Computed values

rev-vdW-DF2 predicts that Co(acac)3 adsorbed on Si-terminated CoSi2(111) precovered with 6.1 Co per nm² (1.49 nm² cell, acac: acetylacetonate) has a net Bader charge on the adsorbate of -1.10 e, a work function change on adsorption of -1.40 eV and a highest harmonic wavenumber of the adsorbate of 3118 cm-1.

rev-vdW-DF2 predicts that Ir(C2H4)2Cp adsorbed on Ir(111) precovered with 1.9 (Cp) per nm² (cell cross-section 1.61 nm^2) (remark: the layer has a lower arrangement that the search missed) has a net Bader charge on the adsorbate of -0.03 e, a work function change on adsorption of -0.04 eV and a highest harmonic wavenumber of the adsorbate of 3155 cm-1.

r2SCAN+rVV10 predicts that NH₂ on the fluorinated (111) surface of bixbyite In₂O₃ carrying 10.1 F atoms per nm² (molecular adsorption, coverage 0.56 nm⁻²) (remark: a self-trapped state could be lower; the gap nearly closes, so it's sensitive to the cell and method; one of several forms of this termination; a bond of the surface opens) has a net Bader charge on the adsorbate of 0.28 e, a vacuum level shift on adsorption of -0.63 eV and a magnitude of the adsorbate's Hirshfeld spin moment of 0.00 μB.

rev-vdW-DF2 gives the COOH adsorbate on Rh(211) with an existing adlayer of 1.7 C5H4Me per nm² (cell cross-section 1.78 nm^2) (remark: the layer has a lower arrangement that the search missed) a net Bader charge on the adsorbate of -0.35 e, a work function change on adsorption of 0.14 eV and a highest harmonic wavenumber of the adsorbate of 3516 cm-1.

r2SCAN+rVV10 predicts that Mo(CO)₆ on θ-TaN(0001) capped by one full layer of NH standing in for the next N layer (molecular adsorption, coverage 1.12 nm⁻²) (remark: an idealized termination) has a net Bader charge on the adsorbate of -0.06 e and a work function change on adsorption of 0.18 eV.

rev-vdW-DF2 gives an atomic H adsorbate on the Si termination of NiSi₂(111) after preadsorption of CO to a surface density of 7.8 per nm² (cell cross-section 1.15 nm^2) (remark: the layer has a lower arrangement that the search missed; the layer is metastable) a net Bader charge on the adsorbate of -0.58 e, a work function change on adsorption of 0.05 eV and a highest harmonic wavenumber of the adsorbate of 2052 cm-1.

rev-vdW-DF2 predicts that N₂H₄ adsorbed on the Ru(101̄5) surface at an ethylbenzene precoverage of 1.8 nm⁻² (1.69 nm² cell, PhEt: ethylbenzene) has a net Bader charge on the adsorbate of 0.11 e, a work function change on adsorption of -0.47 eV and a highest harmonic wavenumber of the adsorbate of 3343 cm-1.

rev-vdW-DF2 predicts that AlH3(N(CH3)3) adsorbed on Al-terminated γ-TiAl(110) precovered with 17.5 F per nm² (cell cross-section 1.37 nm^2) (remark: the surface itself rearranges; an adsorbed state may be short-lived; it may split as it lands; the layer has a lower arrangement that the search missed; the search may have missed a lower arrangement of the layer; may include a further rebuilding of the surface) has a net Bader charge on the adsorbate of 0.10 e, a work function change on adsorption of -1.34 eV and a highest harmonic wavenumber of the adsorbate of 3082 cm-1.